Compound; Space group; System; Functional; Remark; Result
aqueous H2O2/NH3 oxidation of the Si-H bond, with Si(SiH3)(OH)2-H as a cluster model of silicon; -; 3 extra waters included explicitly, relative to the preassociated etchant at 1 M, multistep oxidation path; ωB97M-V/SMD//B3LYP-D4; "this method missed its lab check; the change with temperature is unreliable"; "activation free energy at 80 °C (largest rise from the reactants or any earlier minimum) 87.5 kJ/mol; base-10 logarithm of the per-bond Eyring rate in s⁻¹ at 80 °C and a pre-associated etchant concentration of 1 mol L⁻¹ -0.1"
interstitial hydrogen near the interface of a HfO2/SiO2 stack on Si0.75Ge0.25(001) strained to the Si lattice; -; 0.6 Å into the Si0.75Ge0.25 from interface 1, the upper (001) face of Si0.75Ge0.25 against SiO2, bonded to 2 Si at charge +1, bonded to 1 Si at charge -1; HISS; "one site in one model; its rebonding leaves an atom further out short of a bond; the same calculation in HSE06 missed its lab check"; +1/-1 CTL relative to the Si0.75Ge0.25 VBM 0.72 eV
β-Ga2O3 (010) surface without adsorbates; -; "surface Ga atom (bonded to 3 O, and to N of the adsorbate; 0.2 Å below the adsorbate-free surface's top heavy atom; one of 3 alike) beside intact adsorbed Hf(NMe2)4, coverage = 0.73/nm2"; r2SCAN on r2SCAN+rVV10 geometries; "the surface is metastable, as it has a lower form; partly dissociated, with a bond stretched by over 18%; a bond of the surface opens"; "ground-state partial charge on Ga from Bader analysis 1.82 e; Bader charge of Ga with the core hole (hole charge included) 2.15 e; initial-state Ga 2p3/2 CLS range over like atoms (max − min) 0.40 eV"
wurtzite ZnO; P63mc; point defect Co(Zn), neutral defect with 3 unpaired electrons, concentration 1 × 10²⁰ cm⁻³; HSE06 (partly with r2SCAN force constants) + T-matrix and Boltzmann transport; "the same calculation in r2SCAN missed its lab check; leaves out scattering by the defect's spin or reorientation; the change in the bonds probably reaches beyond the atoms calculated; the longest shear waves are probably too slow"; "mean phonon scattering rate at 0.5 THz due solely to defect-induced IFC changes 0.00046 ns⁻¹; mean phonon scattering rate at 1 THz due solely to defect-induced IFC changes 0.0056 ns⁻¹"
the transition state of the gas-phase oxidative addition Co(CH2CHCH2)(CO)2 + CH3OH → CoH(CH2CHCH2)(CH3O)(CO)2; -; singlet path; ωB97X-D3(BJ); -; "unsigned imaginary frequency νi 946 1/cm; Hirshfeld charge of the first reactant fragment 0.18 e"
clean Mo(110); -; loss peak (mostly the antisymmetric C-H stretch of CH3 bonded to N) in the infrared difference spectrum (after less before, reacting groups only, field normal to the surface, 20 cm-1 line width) of the step NMe2* + H* → HNMe2 (earlier: HNMe2 dissociates at a bond to H), cell area 1.1 nm²; r2SCAN+rVV10; "such values missed their lab check in r2SCAN+rVV10; the product may have lower forms"; harmonic wavenumber 3028 1/cm
the aqueous cleavage of the Hf-O bond of Hf(OH)3-OHf(OH)3 (a cluster model of HfO2) by H3PO4; -; 4 further explicit waters, etchant at 1 mol/L, a path on which the metal first binds the new group; r2SCAN-D4/SMD//B3LYP-D4; "this method missed its lab check; the change with temperature is unreliable; the metal has fewer neighbors than in many solids, so may react far more easily than its film; the metal may hold too few waters; ωB97M-V's barriers on metals are below measured ones; forms with a further bridge, which can be much lower, were left out"; "log10 of the Eyring rate constant per bond (s⁻¹) at 80 °C and 1 M etchant 5.8; log10 of the Eyring rate constant per bond (s⁻¹) at 160 °C and 1 M etchant 7.3"
Ta(CH3)3Cl2 adsorbed on Si-terminated TaSi2(10-12) precovered with 6.5 I per nm²; -; 1.53 nm² cell; optB88-vdW//rev-vdW-DF2; "the same calculation in rev-vdW-DF2 missed its lab check on clean surfaces; the surface itself rearranges; an adsorbed state may be short-lived; the search may have missed a lower arrangement of the layer; it binds differently on the clean surface"; weakening of adsorption relative to the clean surface (positive if weaker) 0.46 eV
the reaction Al(CH3)2F* → Al(CH3)2* + F* on Al-terminated Ni2Al3(10-11); -; -; rev-vdW-DF2; this method missed its lab check; "transition-state energy relative to the adsorbed reactant 0.51 eV; apparent activation barrier, referenced to the gas-phase reactant -1.20 eV"
saddle point for the gas-phase In(CH3)3 + HBr → In(CH3)2Br + CH4 protonolysis reaction; -; along the singlet reaction coordinate; ωB97X-D3(BJ); -; "incipient H–C bond distance 1.67 Å; Mayer bond index for the forming H-C bond 0.22"
Si–Br bond cleavage in SiH3-Br by HF in aqueous solution; -; extra explicit waters: 3, etchant: 1 M, mechanism: associative; r2SCAN-D4/SMD//B3LYP-D4; this method missed its lab check; "activation free energy at 25 °C (largest rise from the reactants or any earlier minimum) 21.6 kJ/mol; log10 of the Eyring rate constant per bond (s⁻¹) at 25 °C and 1 M etchant 9.0"
Si(100)-(2×1), with one H on each dimer atom; -; reaction Si-H* + Ti(C5Me5)(OMe)3 → Si-Ti(C5Me5)(OMe)2* + MeOH (ligand exchange on a hydrogen-ended surface), 1.18 nm² cell; HSE06-D3(BJ)//r2SCAN+rVV10 with a ωB97M-V cluster correction; "not checked against measurements; the saddle may be that of another motion"; "activation energy from the adsorbed state 1.30 eV; TS energy relative to isolated reactants 0.43 eV; backward activation energy from the adsorbed product complex 0.09 eV; overall ΔE‡ including the desorption step (greatest rise from any state to any that follows it) 1.31 eV"